Calculated properties

crystal  symmetry  case  theory  remark  result
HgB4O7  Cmcm  -  DFT (r2SCAN)  without LO-TO splitting  highest zone-center phonon frequency 1199 cm-1
Pt7LuCa2P3  I-4m2  -  DFT (PBEsol)  -  volume 17 Å³/atom
Ba2AgB2S6  C2/m  -  MACE-MPA-0 (machine-learned potential)  -  volume 24 Å³/atom
C5H13Cl3N2Zn  P21  -  r2SCAN+rVV10  -  calculated band gap 5.6 eV
TaSSe  -  free-standing 2D crystal, +1% uniaxial strain along the shortest lattice vector  DFT (PBEsol)  without LO-TO splitting  highest zone-center phonon frequency 362 cm-1
C2H6Zn  P21/c  at 2 GPa  HSE06+D3(BJ)  -  calculated band gap 5.4 eV
Ca2Au5Al2  P4/mmm  -  DFT (LDA)  doubtful  density of states within about 0.2 eV of the Fermi level 0.369 states/eV per atom
Mg2LaTaO6  R-3  at 7.5 GPa  DD-RSH-CAM  -  onset of strong absorption (10 per μm) 7.316 eV; reflectance at 589 nm 9.292 %; refractive index at 589 nm 1.877; extinction coefficient at 589 nm 0.000; refractive index at 193 nm 2.262; extinction coefficient at 193 nm 0.000
ScCdMgN  P21/m  ordered Pm structure with 56% unlike-atom pairs  hybrid DFT (HSE06)  doubtful: it includes the strain energy of another functional's geometry  energy relative to the P2/m order 14.71 meV/atom
CsVAs2O7  C2  +4.5% biaxial strain in the (010) plane, other dimensions held  vdW-DF-cx  -  largest spin moment on one atom 1.822 μB
LaPtPd2Ga2  Cmmm  -  DFT (PBEsol)  -  density of states within about 0.2 eV of the Fermi level 0.453 states/eV per atom
BaLi2GeO4  I-42m  -  hybrid DFT (HSE06)  -  formation energy -2.3 eV/atom
Bi2Yb4O  I4/mmm  -  PBE0  -  onset of strong absorption (10 per μm) 2.521 eV; reflectance at 589 nm 28.14 %; refractive index at 589 nm 3.259; extinction coefficient at 589 nm 0.017; refractive index at 193 nm 1.743; extinction coefficient at 193 nm 1.857
NiPdBa2Sb2  P-6m2  -  DFT (PBEsol)  -  bulk modulus 57 GPa
ScY2La3O9  P3m1  -  BEEF-vdW  -  calculated band gap 3.2 eV
MgAu2SiSe4  I-42m  -  DFT (PBEsol)  -  lowest optical phonon at the zone centre (negative if imaginary) -29.51 cm⁻¹
RbAsH4  C2  -  PET-OMat-S (machine-learned potential)  doubtful: it relaxed to a cell whose proportions differ from the given one's by over 8%  formation energy 0.0 eV/atom
NiCo2Nb3Si3  P3m1  -  MS1  -  calculated band gap 0.0 eV
Ni4Pd4Fe  C2/m  -  DFT (PBEsol)  -  volume 13 Å³/atom
CuCsBr2  P4/nmm  -  DFT (PBEsol)  -  formation energy -1.1 eV/atom
CAsF5N2OS2  P21/c  -  r2SCAN+rVV10  doubtful  hole mass (harmonic mean over directions) 8.874 m_e
In2AgMnTe4  I-42m  (001) biaxial strain, ε = +3%  DFT (PBEsol)  -  net magnetic moment 0.5 μB/atom
MgSrBaH6  P3m1  -  N12  -  volume 13 Å³/atom
CO2  Pa-3  +3% uniaxial strain along [110], other dimensions held  DSH  -  calculated band gap 12.3 eV